{"formula": "Li2PtSb", "sg": "F-43m", "case": "element: Sb", "xc": "PBEsol, harmonic", "lowest non-acoustic phonon frequency at Γ using the PBEsol functional (negative values denote imaginary modes) [cm-1]": 122, "PBEsol maximum zone-center phonon frequency without the nonanalytic term [cm-1]": 371, "PBEsol frequency of the softest cell-doubling mode (negative values denote imaginary modes) [cm-1]": 37, "PBEsol minimum phonon frequency ω_min (negative if imaginary, otherwise set to 0) [cm-1]": 0, "upper edge of the PBEsol phonon spectrum [cm-1]": 398, "average phonon frequency (PBEsol) [cm-1]": 213}
{"formula": "Cd₂PtMg₆", "sg": "P-62m, No. 189", "xc": "PBEsol, harmonic", "lowest non-acoustic phonon frequency at Γ using the PBEsol functional (negative values denote imaginary modes) [cm-1]": 57, "PBEsol maximum zone-center phonon frequency without the nonanalytic term [cm-1]": 266, "PBEsol frequency of the softest cell-doubling mode (negative values denote imaginary modes) [cm-1]": -10, "upper edge of the PBEsol phonon spectrum [cm-1]": 271}
{"formula": "NaAcPo2", "sg": "R-3m", "case": "element: Na", "xc": "PBEsol, harmonic", "lowest non-acoustic phonon frequency at Γ using the PBEsol functional (negative values denote imaginary modes) [cm-1]": 66, "PBEsol maximum zone-center phonon frequency without the nonanalytic term [cm-1]": 132, "PBEsol frequency of the softest cell-doubling mode (negative values denote imaginary modes) [cm-1]": 21, "PBEsol minimum phonon frequency ω_min (negative if imaginary, otherwise set to 0) [cm-1]": 0, "upper edge of the PBEsol phonon spectrum [cm-1]": 150, "average phonon frequency (PBEsol) [cm-1]": 78}
{"formula": "IrTlCs₂Br₆", "sg": "Fm-3m, No. 225", "case": "element: Cs", "xc": "PBEsol, harmonic", "lowest non-acoustic phonon frequency at Γ using the PBEsol functional (negative values denote imaginary modes) [cm-1]": 12, "PBEsol maximum zone-center phonon frequency without the nonanalytic term [cm-1]": 212, "PBEsol frequency of the softest cell-doubling mode (negative values denote imaginary modes) [cm-1]": 13, "PBEsol minimum phonon frequency ω_min (negative if imaginary, otherwise set to 0) [cm-1]": 0, "upper edge of the PBEsol phonon spectrum [cm-1]": 226, "average phonon frequency (PBEsol) [cm-1]": 85}
{"formula": "TaIrSn", "sg": "F-43m", "case": "element: Sn", "xc": "PBEsol, harmonic", "lowest non-acoustic phonon frequency at Γ using the PBEsol functional (negative values denote imaginary modes) [cm-1]": 160, "PBEsol maximum zone-center phonon frequency without the nonanalytic term [cm-1]": 197, "PBEsol frequency of the softest cell-doubling mode (negative values denote imaginary modes) [cm-1]": 89, "PBEsol minimum phonon frequency ω_min (negative if imaginary, otherwise set to 0) [cm-1]": 0, "upper edge of the PBEsol phonon spectrum [cm-1]": 226, "average phonon frequency (PBEsol) [cm-1]": 153}
{"formula": "ScGe", "sg": "Cmcm", "case": "element: Ge", "xc": "PBEsol, harmonic", "lowest non-acoustic phonon frequency at Γ using the PBEsol functional (negative values denote imaginary modes) [cm-1]": 116, "PBEsol maximum zone-center phonon frequency without the nonanalytic term [cm-1]": 269, "PBEsol frequency of the softest cell-doubling mode (negative values denote imaginary modes) [cm-1]": 62, "PBEsol minimum phonon frequency ω_min (negative if imaginary, otherwise set to 0) [cm-1]": 0, "upper edge of the PBEsol phonon spectrum [cm-1]": 278, "average phonon frequency (PBEsol) [cm-1]": 189}
{"formula": "TaLiB₄", "sg": "P6/mmm, No. 191", "xc": "PBEsol, harmonic", "lowest non-acoustic phonon frequency at Γ using the PBEsol functional (negative values denote imaginary modes) [cm-1]": 253, "PBEsol maximum zone-center phonon frequency without the nonanalytic term [cm-1]": 900, "PBEsol frequency of the softest cell-doubling mode (negative values denote imaginary modes) [cm-1]": 41, "PBEsol minimum phonon frequency ω_min (negative if imaginary, otherwise set to 0) [cm-1]": 0, "upper edge of the PBEsol phonon spectrum [cm-1]": 914, "average phonon frequency (PBEsol) [cm-1]": 509}
{"formula": "SnThTl₂Te₄", "sg": "C2/m, No. 12", "xc": "PBEsol, harmonic", "lowest non-acoustic phonon frequency at Γ using the PBEsol functional (negative values denote imaginary modes) [cm-1]": 37, "PBEsol maximum zone-center phonon frequency without the nonanalytic term [cm-1]": 137, "PBEsol frequency of the softest cell-doubling mode (negative values denote imaginary modes) [cm-1]": 26, "PBEsol minimum phonon frequency ω_min (negative if imaginary, otherwise set to 0) [cm-1]": 0, "upper edge of the PBEsol phonon spectrum [cm-1]": 150, "average phonon frequency (PBEsol) [cm-1]": 74}
{"formula": "TcW", "sg": "Pm-3m, No. 221", "xc": "PBEsol, harmonic", "lowest non-acoustic phonon frequency at Γ using the PBEsol functional (negative values denote imaginary modes) [cm-1]": 74, "PBEsol maximum zone-center phonon frequency without the nonanalytic term [cm-1]": 74, "PBEsol frequency of the softest cell-doubling mode (negative values denote imaginary modes) [cm-1]": 86, "PBEsol frequency of the most unstable phonon mode (negative, or 0 if no mode is imaginary) [cm-1]": 0, "upper edge of the PBEsol phonon spectrum [cm-1]": 229, "average phonon frequency (PBEsol) [cm-1]": 133}
{"formula": "Ca3AuN", "sg": "Pm-3m", "case": "at: M", "xc": "PBEsol, harmonic", "lowest non-acoustic phonon frequency at Γ using the PBEsol functional (negative values denote imaginary modes) [cm-1]": 70, "PBEsol maximum zone-center phonon frequency without the nonanalytic term [cm-1]": 325, "PBEsol frequency of the softest cell-doubling mode (negative values denote imaginary modes) [cm-1]": -38, "PBEsol minimum phonon frequency ω_min (negative if imaginary, otherwise set to 0) [cm-1]": -38, "upper edge of the PBEsol phonon spectrum [cm-1]": 411, "octahedral tilt mode frequency (PBEsol, negative if imaginary) [cm-1]": -38}
{"formula": "ScCuCs₂Cl₆", "sg": "Fm-3m, No. 225", "xc": "PBEsol, harmonic", "lowest non-acoustic phonon frequency at Γ using the PBEsol functional (negative values denote imaginary modes) [cm-1]": 31, "PBEsol maximum zone-center phonon frequency without the nonanalytic term [cm-1]": 287, "PBEsol frequency of the softest cell-doubling mode (negative values denote imaginary modes) [cm-1]": 31, "PBEsol minimum phonon frequency ω_min (negative if imaginary, otherwise set to 0) [cm-1]": 0, "upper edge of the PBEsol phonon spectrum [cm-1]": 331, "average phonon frequency (PBEsol) [cm-1]": 124}
{"formula": "MoZrC₂", "sg": "P6₃/mmc, No. 194", "xc": "PBEsol, harmonic", "lowest non-acoustic phonon frequency at Γ using the PBEsol functional (negative values denote imaginary modes) [cm-1]": 120, "PBEsol maximum zone-center phonon frequency without the nonanalytic term [cm-1]": 720, "PBEsol frequency of the softest cell-doubling mode (negative values denote imaginary modes) [cm-1]": 78, "PBEsol minimum phonon frequency ω_min (negative if imaginary, otherwise set to 0) [cm-1]": 0, "upper edge of the PBEsol phonon spectrum [cm-1]": 720, "average phonon frequency (PBEsol) [cm-1]": 422}
{"formula": "AlReGe", "sg": "I4mm, No. 107", "case": "element: Ge", "xc": "PBEsol, harmonic", "lowest non-acoustic phonon frequency at Γ using the PBEsol functional (negative values denote imaginary modes) [cm-1]": 187, "PBEsol maximum zone-center phonon frequency without the nonanalytic term [cm-1]": 392, "PBEsol frequency of the softest cell-doubling mode (negative values denote imaginary modes) [cm-1]": 126, "PBEsol minimum phonon frequency ω_min (negative if imaginary, otherwise set to 0) [cm-1]": 0, "upper edge of the PBEsol phonon spectrum [cm-1]": 404, "average phonon frequency (PBEsol) [cm-1]": 225}
{"formula": "Ni₄LiO₅", "sg": "I4/m, No. 87", "xc": "PBEsol, harmonic", "lowest non-acoustic phonon frequency at Γ using the PBEsol functional (negative values denote imaginary modes) [cm-1]": 128, "PBEsol maximum zone-center phonon frequency without the nonanalytic term [cm-1]": 486, "upper edge of the PBEsol phonon spectrum [cm-1]": 494}
{"formula": "Al₂Au₂Th", "sg": "I4/mmm, No. 139", "case": "element: Au", "xc": "PBEsol, harmonic", "lowest non-acoustic phonon frequency at Γ using the PBEsol functional (negative values denote imaginary modes) [cm-1]": 60, "PBEsol maximum zone-center phonon frequency without the nonanalytic term [cm-1]": 306, "PBEsol frequency of the softest cell-doubling mode (negative values denote imaginary modes) [cm-1]": 45, "PBEsol minimum phonon frequency ω_min (negative if imaginary, otherwise set to 0) [cm-1]": 0, "upper edge of the PBEsol phonon spectrum [cm-1]": 321, "average phonon frequency (PBEsol) [cm-1]": 159}
{"formula": "MoZrGe", "sg": "Pnma, No. 62", "case": "element: Ge", "xc": "PBEsol, harmonic", "lowest non-acoustic phonon frequency at Γ using the PBEsol functional (negative values denote imaginary modes) [cm-1]": 104, "PBEsol maximum zone-center phonon frequency without the nonanalytic term [cm-1]": 302, "PBEsol frequency of the softest cell-doubling mode (negative values denote imaginary modes) [cm-1]": 66, "PBEsol minimum phonon frequency ω_min (negative if imaginary, otherwise set to 0) [cm-1]": 0, "upper edge of the PBEsol phonon spectrum [cm-1]": 302, "average phonon frequency (PBEsol) [cm-1]": 192}
{"formula": "TiLiAs", "sg": "Pnma, No. 62", "xc": "PBEsol, harmonic", "lowest non-acoustic phonon frequency at Γ using the PBEsol functional (negative values denote imaginary modes) [cm-1]": 112, "PBEsol maximum zone-center phonon frequency without the nonanalytic term [cm-1]": 491, "PBEsol frequency of the softest cell-doubling mode (negative values denote imaginary modes) [cm-1]": 72, "PBEsol minimum phonon frequency ω_min (negative if imaginary, otherwise set to 0) [cm-1]": 0, "upper edge of the PBEsol phonon spectrum [cm-1]": 491, "average phonon frequency (PBEsol) [cm-1]": 275}
{"formula": "rhombohedral AlPrO₃", "xc": "PBEsol, harmonic", "lowest non-acoustic phonon frequency at Γ using the PBEsol functional (negative values denote imaginary modes) [cm-1]": 51, "PBEsol maximum zone-center phonon frequency without the nonanalytic term [cm-1]": 753, "PBEsol frequency of the softest cell-doubling mode (negative values denote imaginary modes) [cm-1]": 80, "PBEsol minimum phonon frequency ω_min (negative if imaginary, otherwise set to 0) [cm-1]": 0, "upper edge of the PBEsol phonon spectrum [cm-1]": 754, "average phonon frequency (PBEsol) [cm-1]": 377}
{"formula": "InAg₅Li₂", "sg": "I4/mmm, No. 139", "xc": "PBEsol, harmonic", "lowest non-acoustic phonon frequency at Γ using the PBEsol functional (negative values denote imaginary modes) [cm-1]": 50, "PBEsol maximum zone-center phonon frequency without the nonanalytic term [cm-1]": 364, "PBEsol frequency of the softest cell-doubling mode (negative values denote imaginary modes) [cm-1]": 50, "PBEsol minimum phonon frequency ω_min (negative if imaginary, otherwise set to 0) [cm-1]": 0, "upper edge of the PBEsol phonon spectrum [cm-1]": 369, "average phonon frequency (PBEsol) [cm-1]": 157}
{"formula": "BeSc", "sg": "Pm-3m, No. 221", "xc": "PBEsol, harmonic", "lowest non-acoustic phonon frequency at Γ using the PBEsol functional (negative values denote imaginary modes) [cm-1]": 431, "PBEsol maximum zone-center phonon frequency without the nonanalytic term [cm-1]": 431, "PBEsol frequency of the softest cell-doubling mode (negative values denote imaginary modes) [cm-1]": 83, "PBEsol minimum phonon frequency ω_min (negative if imaginary, otherwise set to 0) [cm-1]": 0, "upper edge of the PBEsol phonon spectrum [cm-1]": 456, "average phonon frequency (PBEsol) [cm-1]": 272}
{"formula": "CaMg4GeSi2", "sg": "P4/mmm", "case": "element: Ca", "xc": "PBEsol, harmonic", "lowest non-acoustic phonon frequency at Γ using the PBEsol functional (negative values denote imaginary modes) [cm-1]": 71, "PBEsol maximum zone-center phonon frequency without the nonanalytic term [cm-1]": 428, "PBEsol frequency of the softest cell-doubling mode (negative values denote imaginary modes) [cm-1]": 25, "PBEsol minimum phonon frequency ω_min (negative if imaginary, otherwise set to 0) [cm-1]": 0, "upper edge of the PBEsol phonon spectrum [cm-1]": 428, "average phonon frequency (PBEsol) [cm-1]": 201}
{"formula": "AgY₂LiS₄", "sg": "P2/m, No. 10", "case": "element: Ag", "xc": "PBEsol, harmonic", "lowest non-acoustic phonon frequency at Γ using the PBEsol functional (negative values denote imaginary modes) [cm-1]": -15, "PBEsol maximum zone-center phonon frequency without the nonanalytic term [cm-1]": 293, "PBEsol frequency of the softest cell-doubling mode (negative values denote imaginary modes) [cm-1]": -32, "PBEsol minimum phonon frequency ω_min (negative if imaginary, otherwise set to 0) [cm-1]": -32, "upper edge of the PBEsol phonon spectrum [cm-1]": 336}
{"formula": "PtLiH₃", "sg": "Pm-3m, No. 221", "xc": "PBEsol, harmonic", "lowest non-acoustic phonon frequency at Γ using the PBEsol functional (negative values denote imaginary modes) [cm-1]": 134, "PBEsol maximum zone-center phonon frequency without the nonanalytic term [cm-1]": 1580, "PBEsol frequency of the softest cell-doubling mode (negative values denote imaginary modes) [cm-1]": 54, "PBEsol minimum phonon frequency ω_min (negative if imaginary, otherwise set to 0) [cm-1]": 0, "upper edge of the PBEsol phonon spectrum [cm-1]": 1859, "average phonon frequency (PBEsol) [cm-1]": 591}
{"formula": "SnBeTh", "sg": "P6₃/mmc, No. 194", "case": "element: Sn", "xc": "PBEsol, harmonic", "lowest non-acoustic phonon frequency at Γ using the PBEsol functional (negative values denote imaginary modes) [cm-1]": 98, "PBEsol maximum zone-center phonon frequency without the nonanalytic term [cm-1]": 510, "PBEsol frequency of the softest cell-doubling mode (negative values denote imaginary modes) [cm-1]": 52, "PBEsol minimum phonon frequency ω_min (negative if imaginary, otherwise set to 0) [cm-1]": 0, "upper edge of the PBEsol phonon spectrum [cm-1]": 521, "average phonon frequency (PBEsol) [cm-1]": 213}
{"formula": "Ni3MnO4", "sg": "Pm-3m", "xc": "PBEsol, harmonic", "lowest non-acoustic phonon frequency at Γ using the PBEsol functional (negative values denote imaginary modes) [cm-1]": 90, "PBEsol maximum zone-center phonon frequency without the nonanalytic term [cm-1]": 456, "PBEsol frequency of the softest cell-doubling mode (negative values denote imaginary modes) [cm-1]": -308, "PBEsol minimum phonon frequency ω_min (negative if imaginary, otherwise set to 0) [cm-1]": -308, "upper edge of the PBEsol phonon spectrum [cm-1]": 456}
{"formula": "MoTi₂Ge₂", "sg": "P4/mbm, No. 127", "case": "element: Ge", "xc": "PBEsol, harmonic", "lowest non-acoustic phonon frequency at Γ using the PBEsol functional (negative values denote imaginary modes) [cm-1]": 102, "PBEsol maximum zone-center phonon frequency without the nonanalytic term [cm-1]": 341, "PBEsol frequency of the softest cell-doubling mode (negative values denote imaginary modes) [cm-1]": 86, "PBEsol minimum phonon frequency ω_min (negative if imaginary, otherwise set to 0) [cm-1]": 0, "upper edge of the PBEsol phonon spectrum [cm-1]": 349, "average phonon frequency (PBEsol) [cm-1]": 214}
{"formula": "Co₅Mg₂SiB₂", "sg": "P4/mbm, No. 127", "xc": "PBEsol, harmonic", "lowest non-acoustic phonon frequency at Γ using the PBEsol functional (negative values denote imaginary modes) [cm-1]": 111, "PBEsol maximum zone-center phonon frequency without the nonanalytic term [cm-1]": 623, "PBEsol frequency of the softest cell-doubling mode (negative values denote imaginary modes) [cm-1]": 78, "PBEsol minimum phonon frequency ω_min (negative if imaginary, otherwise set to 0) [cm-1]": 0, "upper edge of the PBEsol phonon spectrum [cm-1]": 697, "average phonon frequency (PBEsol) [cm-1]": 320}
{"formula": "kesterite ZnCu₂GeS₄", "sg": "I-4, No. 82", "xc": "PBEsol, harmonic", "lowest non-acoustic phonon frequency at Γ using the PBEsol functional (negative values denote imaginary modes) [cm-1]": 81, "PBEsol maximum zone-center phonon frequency without the nonanalytic term [cm-1]": 363, "PBEsol frequency of the softest cell-doubling mode (negative values denote imaginary modes) [cm-1]": 66, "PBEsol minimum phonon frequency ω_min (negative if imaginary, otherwise set to 0) [cm-1]": 0, "upper edge of the PBEsol phonon spectrum [cm-1]": 381, "average phonon frequency (PBEsol) [cm-1]": 214}
{"formula": "Mg₆Y₅Ba₂", "sg": "I4/mmm, No. 139", "case": "element: Ba", "xc": "PBEsol, harmonic", "lowest non-acoustic phonon frequency at Γ using the PBEsol functional (negative values denote imaginary modes) [cm-1]": 27, "PBEsol maximum zone-center phonon frequency without the nonanalytic term [cm-1]": 224, "PBEsol frequency of the softest cell-doubling mode (negative values denote imaginary modes) [cm-1]": 12, "PBEsol minimum phonon frequency ω_min (negative if imaginary, otherwise set to 0) [cm-1]": 0, "upper edge of the PBEsol phonon spectrum [cm-1]": 224, "average phonon frequency (PBEsol) [cm-1]": 133}
{"formula": "L21 AlHfPd₂", "xc": "PBEsol, harmonic", "lowest non-acoustic phonon frequency at Γ using the PBEsol functional (negative values denote imaginary modes) [cm-1]": 76, "PBEsol maximum zone-center phonon frequency without the nonanalytic term [cm-1]": 239, "PBEsol frequency of the softest cell-doubling mode (negative values denote imaginary modes) [cm-1]": 34, "PBEsol minimum phonon frequency ω_min (negative if imaginary, otherwise set to 0) [cm-1]": 0, "upper edge of the PBEsol phonon spectrum [cm-1]": 266, "average phonon frequency (PBEsol) [cm-1]": 134}
{"formula": "NaCl-type NdN", "xc": "PBEsol, harmonic", "lowest non-acoustic phonon frequency at Γ using the PBEsol functional (negative values denote imaginary modes) [cm-1]": -100, "PBEsol maximum zone-center phonon frequency without the nonanalytic term [cm-1]": -100, "PBEsol frequency of the softest cell-doubling mode (negative values denote imaginary modes) [cm-1]": 99, "PBEsol minimum phonon frequency ω_min (negative if imaginary, otherwise set to 0) [cm-1]": -100, "upper edge of the PBEsol phonon spectrum [cm-1]": 518}
{"formula": "InHg", "sg": "R-3m, No. 166", "xc": "PBEsol, harmonic", "lowest non-acoustic phonon frequency at Γ using the PBEsol functional (negative values denote imaginary modes) [cm-1]": 66, "PBEsol maximum zone-center phonon frequency without the nonanalytic term [cm-1]": 129, "PBEsol frequency of the softest cell-doubling mode (negative values denote imaginary modes) [cm-1]": -1, "upper edge of the PBEsol phonon spectrum [cm-1]": 129}